Calculated properties

1. Pnma NaMgF$_{3}$(010) deposited on F-43m GaAs(110): r2SCAN+rVV10 interface separation energy 0.335 J m⁻², closest atomic contact across the interface 1.90 angstrom, dipole-induced potential shift at the interface -1.10 eV
2. P6$_{3}$22 Ni$_{3}$N(0001) deposited on Fm-3m CaO(100): r2SCAN+rVV10 (remark: this method failed a lab check: work of separation) interface separation energy 1.29 J m⁻²
3. Pnma Ni$_{2}$Si(100) deposited on Fm-3m Cu(100): r2SCAN+rVV10 interface separation energy 3.73 J m⁻², closest atomic contact across the interface 2.35 angstrom, contact potential across the interface -0.0564 eV
4. I-4 Ni$_{3}$P(100) deposited on P-4m2 AlInP$_{2}$(100) [zincblende (110)]: r2SCAN+rVV10 (remark: this method failed a lab check: work of separation) interface separation energy 1.97 J m⁻²